DFT-PBEsol run on Ru diffusion along the coincidence interface of Cu(111) with Si-terminated 3C-SiC(111), matched at 13:9 surface cells, rotated by 13.9°, SiC strained by -1.4% and -1.4% (remark: the same calculation in r2SCAN missed its lab check; an idealized interface; may depend on the cell's width) finished: energy of the Ru_Cu–V_Cu pair relative to the most stable Ru state there = 1.04 eV